Task: estimate the LAK ΔSCF on r2SCAN geometries result for a Ga atom (with a share of the trapped electrons; neighbours O at 1.87, 2.02 and 2.03 Å; nearest metal Zn at 2.43 Å; 2.48 Å from the defect) at interstitial H (charge -1; as a hydroxyl; nearest metals Ga at 2.5 Å, Zn at 2.5 Å, Zn at 2.6 Å, Ga at 2.7 Å and In at 2.9 Å) in amorphous In-Ga-Zn oxide (In:Ga:Zn = 1:3:2) (remark: not checked against measurements; a learned potential made the glass; metals trap two of the electrons, and in HSE06 such forms are almost never as stable as charge +1; includes a lasting rearrangement of the glass; without the cell's charged background, about 0.2 eV higher per unit of positive charge).
Answer: ΔBE(Ga 2p) relative to the Ga mean in the defect-free film -0.57 eV

Task: estimate the r2SCAN ΔSCF result for $\mathrm{Zn_{Ga}}$-$\mathrm{As_{Ga}}$ in GaAs (charge +1, atom: Ga with 4 As at 2.44 to 2.50 Å, 4.1 Å from the defect) (remark: such values missed their lab check, which had only other elements; one k-point can split like atoms by about 0.3 eV).
Answer: Ga 2p core-level binding energy shift from the defect-free crystal 0.35 eV, initial-state contribution to the Ga 2p core-level shift relative to the perfect crystal 0.36 eV and core-hole screening component of the gallium 2p XPS chemical shift vs. the defect-free crystal -0.01 eV

Task: estimate the HSE06 ΔSCF on r2SCAN geometries result for $\mathrm{Li_{i}}$-$\mathrm{C_{O}}$ in monoclinic Ga$_{2}$O$_{3}$ (charge +1, on the O site with 3 Ga at 1.84 to 1.94 Å, atom: Ga with 3 O at 1.82 to 1.93 Å, 1 C at 1.93 Å and 1 Li at 2.47 Å, 1.9 Å from the defect) (remark: such values missed their lab check, which had only other elements).
Answer: gallium 2p core-electron binding energy minus its value at the same site in the defect-free lattice -0.04 eV and ΔE$_{B}$(Ga 2p) relative to the perfect-crystal Ga site average 0.00 eV

Task: estimate the HSE06 ΔSCF on r2SCAN geometries result for a Ga atom (neighbours O at 1.83, 1.85 and 1.87 Å; H at 1.61 Å; nearest metal Zn at 2.97 Å; 1.61 Å from the defect) at an O vacancy holding one H (charge -1; as H on metal; the missing O was bonded to 1 In, 1 Ga and 2 Zn; nearest metals Ga at 1.9 Å, Zn at 2.1 Å, In at 2.4 Å, Zn at 2.6 Å and In at 3.3 Å) in amorphous oxide with a metal composition of In:Ga:Zn = 1:1:4 (remark: not checked against measurements; a learned potential made the glass; it may ionize in a larger cell; metals trap two of the electrons, and in HSE06 such forms are almost never as stable as charge +1; without the cell's charged background, about 0.2 eV higher per unit of positive charge).
Answer: ΔBE(Ga 2p) relative to the Ga mean in the defect-free film 0.20 eV

Task: estimate the HSE06 ΔSCF on r2SCAN geometries result for a Ga atom (neighbours O at 1.84, 1.86, 1.86 and 1.89 Å; nearest metal Ga at 3.22 Å; 2.24 Å from the defect) at interstitial H (charge +1; as a hydroxyl; nearest metals Ga at 2.2 Å, Ga at 2.4 Å, Ga at 2.5 Å, In at 2.9 Å and Ga at 3.3 Å) in amorphous oxide of In and Ga in the atomic ratio 1:2 (remark: not checked against measurements; a learned potential made the glass; without the cell's charged background, about 0.2 eV higher per unit of positive charge).
Answer: ΔBE(Ga 2p) relative to the Ga mean in the defect-free film 0.18 eV

Task: estimate the HSE06 ΔSCF on r2SCAN geometries result for a vacancy of P in zinc-blende GaP (F-43m) (charge -3, atom: Ga with 3 P at 2.42 to 2.57 Å and 2 Ga at 2.84 Å, 1.8 Å from the defect) (remark: such values missed their lab check, which had only other elements; metastable, as the same atoms form a lower defect; one k-point can split like atoms by about 0.3 eV).
Answer: Ga 2p core-level binding energy shift from the defect-free crystal -1.67 eV

Task: estimate the r2SCAN ΔSCF result for a Ga atom (with a share of the trapped electrons; neighbours O at 1.85, 1.88 and 2.09 Å; nearest metal Ga at 2.52 Å; 1.67 Å from the defect) at an O vacancy holding one H (charge -1; as H on metal; the missing O was bonded to 2 Ga and 1 Zn; nearest metals Ga at 1.2 Å, Ga at 1.7 Å, Zn at 2.7 Å, Ga at 3.5 Å and Zn at 3.6 Å) in amorphous oxide of Ga and Zn in the atomic ratio 1:1 (remark: not checked against measurements; a learned potential made the glass; metals trap two of the electrons; without the cell's charged background, about 0.2 eV higher per unit of positive charge).
Answer: ΔBE(Ga 2p) relative to the Ga mean in the defect-free film 0.01 eV

Q: What does r2SCAN ΔSCF on HSE06 geometries give for a Ga atom (bonded to 3 N at 1.93 to 1.94 Å; 2.0 Å from the defect's centre; 1.6 Å into the Al0.25Ga0.75N from the interface at the Ga face (0001) of GaN) at an N vacancy (charge +1; 1.0 Å into the Al0.25Ga0.75N from the interface at the Ga face (0001) of GaN) in a stack of epitaxial Al$_{0.25}$Ga$_{0.75}$N constrained to the in-plane lattice of its GaN(0001) substrate (remark: atoms' shifts narrowly missed their lab check; one small model of the interface; the alloy is an ordered stand-in)?
A: The Ga 2p core-level shift relative to the same atom in the defect-free structure is 0.55 eV.

Q: What does HSE06 ΔSCF on r2SCAN geometries give for a Ga atom (with a share of the trapped electrons; neighbours O at 1.87, 1.89 and 1.92 Å; nearest metal Zn at 2.35 Å; 3.46 Å from the defect) at interstitial H (charge -1; as a hydroxyl; nearest metals Zn at 2.6 Å, In at 2.7 Å, Ga at 3.4 Å, Ga at 3.5 Å and Zn at 3.6 Å) in low-density a-InGaZnO$_{4}$ model with ρ = 5.24 g·cm⁻³ (remark: not checked against measurements; a learned potential made the glass; metals trap two of the electrons, and in HSE06 such forms are almost never as stable as charge +1; includes a lasting rearrangement of the glass; without the cell's charged background, about 0.2 eV higher per unit of positive charge)?
A: The ΔBE(Ga 2p) relative to the Ga mean in the defect-free film is -0.47 eV.

Q: What does HSE06 ΔSCF on r2SCAN geometries give for a Ga atom (with a share of the trapped electrons; neighbours O at 1.87, 2.08 and 2.11 Å; nearest metal In at 2.96 Å; 3.32 Å from the defect) at an O vacancy holding one H (charge -1; as H on metal; the missing O was bonded to 3 In and 1 Ga; nearest metals Ga at 1.9 Å, In at 2.4 Å, In at 2.6 Å, In at 2.7 Å and In at 3.1 Å) in amorphous oxide of In and Ga in the atomic ratio 1:1 (remark: not checked against measurements; a learned potential made the glass; it may ionize in a larger cell; metals trap two of the electrons, and in HSE06 such forms are almost never as stable as charge +1; includes a lasting rearrangement of the glass; without the cell's charged background, about 0.2 eV higher per unit of positive charge)?
A: The ΔBE(Ga 2p) relative to the Ga mean in the defect-free film is -0.83 eV.

Task: estimate the r2SCAN ΔSCF result for a Ga atom (with a share of the trapped electrons; neighbours O at 1.92, 1.95 and 2.04 Å; nearest metal In at 2.70 Å; 4.02 Å from the defect) at interstitial H (charge -1; as a hydroxyl; nearest metals Ga at 2.3 Å, In at 2.3 Å, In at 2.6 Å, In at 2.9 Å and Ga at 2.9 Å) in amorphous oxide with a metal composition of In:Ga:Zn = 3:2:1 (remark: not checked against measurements; a learned potential made the glass; it may ionize in a larger cell; metals trap two of the electrons, and in HSE06 such forms are almost never as stable as charge +1; without the cell's charged background, about 0.2 eV higher per unit of positive charge).
Answer: ΔBE(Ga 2p) relative to the Ga mean in the defect-free film -0.76 eV

Task: estimate the LAK ΔSCF on r2SCAN geometries result for a Ga atom (with a share of the trapped electrons; neighbours O at 1.85, 1.89 and 1.92 Å; nearest metal Ga at 2.49 Å; 1.52 Å from the defect) at an O vacancy (charge 0; the missing O was bonded to 3 Ga; nearest metals Ga at 1.5 Å, Ga at 1.5 Å, Ga at 2.0 Å, Ga at 3.2 Å and Zn at 3.3 Å) in amorphous oxide of Ga and Zn in the atomic ratio 5:1 (remark: not checked against measurements; a learned potential made the glass).
Answer: ΔBE(Ga 2p) relative to the Ga mean in the defect-free film -0.78 eV

Q: What does HSE06 ΔSCF on r2SCAN geometries give for a Ga atom (neighbours O at 1.84, 1.89 and 1.89 Å; H at 1.56 Å; nearest metal Zn at 3.15 Å; 1.56 Å from the defect) at an O vacancy holding two H (charge 0; as two H on metals; the missing O was bonded to 2 Ga and 1 Zn; nearest metals Ga at 2.0 Å, Zn at 2.0 Å, Ga at 2.3 Å, Ga at 3.2 Å and Ga at 3.2 Å) in amorphous Ga-Zn oxide (Ga:Zn = 2:1) (remark: not checked against measurements; a learned potential made the glass)?
A: The ΔBE(Ga 2p) relative to the Ga mean in the defect-free film is -0.22 eV.

Q: What does LAK ΔSCF on r2SCAN geometries give for a Ga atom (neighbours O at 1.83, 1.87, 1.93, 2.03 and 2.09 Å; nearest metal Ga at 3.01 Å; 2.85 Å from the defect) at interstitial H (charge +1; as a hydroxyl; nearest metals Ga at 2.6 Å, Ga at 2.6 Å, In at 2.7 Å, Zn at 2.8 Å and Ga at 2.8 Å) in amorphous oxide with a metal composition of In:Ga:Zn = 2:3:1 (remark: not checked against measurements; a learned potential made the glass; includes a lasting rearrangement of the glass; without the cell's charged background, about 0.2 eV higher per unit of positive charge)?
A: The ΔBE(Ga 2p) relative to the Ga mean in the defect-free film is -0.01 eV.

Q: What does LAK ΔSCF on r2SCAN geometries give for the nearest metal to an H on metal at an O vacancy holding two H (charge +2) in amorphous oxide with a metal composition of In:Ga:Zn = 1:3:6 (remark: not checked against measurements; a learned potential made the glass; without the cell's charged background, about 0.2 eV higher per unit of positive charge; some sites aren't minima in HSE06; some sites include a lasting rearrangement of the glass)?
A: The mean shift in Ga 2p core-electron binding energy (ΔCEBE) across 6 sites where the atom is gallium, measured from that element's average in the defect-free film is 0.41 eV, the minimum Ga 2p core-level binding-energy shift over 6 Ga sites (relative to the Ga mean in the defect-free film) is 0.13 eV and the Ga 2p chemical shift with respect to the average Ga 2p binding energy in the defect-free film, highest of 6 sites where that atom is gallium is 0.65 eV.